According to PET-OMAD-S (machine-learned potential), a (112̄0)-oriented ordered Hg₀.₂₅Zn₀.₇₅Se surface (P3m1, trigonal) (film thickness 4.1 Å) has a surface energy γ of 0.24 J/m2. According to r2SCAN+D3(BJ)+SOC, the (001) surface of ZrTa8Nb2 (C2/m) (7.1 Å film) (remark: doubtful: it includes the strain energy of another functional's geometry) has a surface energy γ of 3.16 J/m2. At the r²SCAN level, a (112̄0)-oriented CdTiTeO₆ surface (P312, trigonal) (film thickness 5.2 Å) shows a surface energy γ of 1.16 J/m2. At the SCAN+rVV10 level, the (100) surface of ErCrO3 (Pnma) (5.5 Å film) (remark: doubtful: it includes the strain energy of another functional's geometry) shows a surface energy γ of 2.03 J/m2. At the SevenNet-l3i5 (machine-learned potential) level, a (100)-oriented VFePt₂ surface (Pmmn, orthorhombic) (film thickness 4.3 Å) shows a surface energy γ of 1.58 J/m2. According to DFT-LDA, a (100)-oriented ZrFeNiSi₂ surface (I4̄m2, tetragonal) (film thickness 7.4 Å) (remark: doubtful: it includes the strain energy of another functional's geometry) has a surface energy γ of 2.81 J/m2. At the GGA-PBEsol level, a (110)-oriented RuCo₄Al₅ surface (P4/mmm, tetragonal) (film thickness 8.1 Å) shows a surface energy γ of 2.46 J/m2. At the Stillinger-Weber (force field) level, the (010) surface of Hg3S2Te (Cc) (13.0 Å film) shows a surface energy γ of 0.54 J/m2. According to PET-OMAD-S (machine-learned potential), the (010) surface of Cd2Hg2STe3 (Cm) (4.5 Å film) has a surface energy γ of 0.17 J/m2. At the PET-OMat-S (machine-learned potential) level, the (100) surface of Nb4SiBi2 (I4/mcm) (10.5 Å film) shows a surface energy γ of 1.18 J/m2. According to HSE, a (112̄0)-oriented IrCu₃ surface (R3̄m, rhombohedral) (film thickness 3.9 Å) (remark: doubtful: it includes the strain energy of another functional's geometry) has a surface energy γ of 1.99 J/m2. At the HSE level, the (101) surface of B11 TiAg (P4/nmm) (8.1 Å film) (remark: doubtful: it includes the strain energy of another functional's geometry) shows a surface energy γ of 1.82 J/m2. At the r2SCAN+SOC level, a (110)-oriented Au₂AgZn surface (P4/mmm, tetragonal) (film thickness 6.3 Å) shows a surface energy γ of 1.01 J/m2. According to MS1, a (110)-oriented CsO surface (Cmce, orthorhombic) (film thickness 15.9 Å) (remark: doubtful: it includes the strain energy of another functional's geometry) has a surface energy γ of 0.19 J/m2. At the GGA-PBEsol level, a (101̄0)-oriented Co₃Ni₃Cu surface (P6₃/m, hexagonal) (film thickness 11.3 Å) shows a surface energy γ of 2.72 J/m2. According to vdW-DF-C09, the (11-20) surface of CaLa2P (R-3m) (4.0 Å film) (remark: doubtful: it includes the strain energy of another functional's geometry) has a surface energy γ of 1.08 J/m2. At the r²SCAN level, a (110)-oriented TaRhCoZn surface (F4̄3m, cubic) (film thickness 4.2 Å) (remark: doubtful: it includes the strain energy of another functional's geometry) shows a surface energy γ of 2.21 J/m2. At the r²SCAN level, the (10-10) surface of Zr3CuAl3Si2 (P-62m) (5.8 Å film) shows a surface energy γ of 1.79 J/m2. At the SevenNet-0 (machine-learned potential) level, a (010)-oriented ordered MgS₀.₅Se₀.₅ surface (Pmmn, orthorhombic) (film thickness 16.0 Å) shows a surface energy γ of 0.27 J/m2. According to PET-OMat-S (machine-learned potential), a (112̄0)-oriented ordered GeS₀.₂Se₀.₆Te₀.₂ surface (R3m, rhombohedral) (film thickness 7.9 Å) has a surface energy γ of 0.19 J/m2. According to OFR2, a (100)-oriented PtZn₃ surface (Pmmn, orthorhombic) (film thickness 8.7 Å) (remark: doubtful: it includes the strain energy of another functional's geometry) has a surface energy γ of 1.11 J/m2. At the HSE level, a (0001)-oriented BaMo₃Te₃ surface (P6₃/m, hexagonal) (film thickness 4.6 Å) (remark: doubtful: it includes the strain energy of another functional's geometry) shows a surface energy γ of 0.60 J/m2. At the optPBE-vdW level, a (100)-oriented PbTe₃ surface (P4/nmm, tetragonal) (film thickness 11.2 Å) shows a surface energy γ of 0.37 J/m2. According to r²SCAN, a (112̄0)-oriented ordered HfAs₀.₅P₀.₅ surface (P6₃/mmc, hexagonal) (film thickness 7.4 Å) (remark: doubtful: it includes the strain energy of another functional's geometry) has a surface energy γ of 1.79 J/m2. According to GGA-PBEsol, the (11-20) surface of SnGe3Se3Te (R3m) (10.1 Å film) has a surface energy γ of 0.37 J/m2. According to HSE, a (001)-oriented Fe₂Pt₂Pd₅ surface (C2/m, monoclinic) (film thickness 7.8 Å) (remark: doubtful: it includes the strain energy of another functional's geometry) has a surface energy γ of 1.67 J/m2. At the r2SCAN+D3(BJ)-ATM level, the (010) surface of Ga2Ti2O7 (P21/c) (4.9 Å film) shows a surface energy γ of 0.94 J/m2. According to r²SCAN, a (110)-oriented ScHfIrCo surface (F4̄3m, cubic) (film thickness 6.7 Å) has a surface energy γ of 2.06 J/m2. At the r2SCAN+D3(BJ)-ATM+SOC level, the (11-20) surface of TiNbMo (P3m1) (4.5 Å film) (remark: doubtful: it includes the strain energy of another functional's geometry) shows a surface energy γ of 2.60 J/m2. At the r²SCAN level, a (112̄0)-oriented MgTi₂C surface (R3̄m, rhombohedral) (film thickness 4.6 Å) shows a surface energy γ of 2.23 J/m2. According to MACE-MPA-0 (machine-learned potential), the (11-20) surface of Sc5C (R-3m) (6.5 Å film) has a surface energy γ of 1.26 J/m2. At the EAM (force field) level, a (112̄0)-oriented Ni₂CuAl₂ surface (R3m, rhombohedral) (film thickness 8.0 Å) shows a surface energy γ of 1.47 J/m2.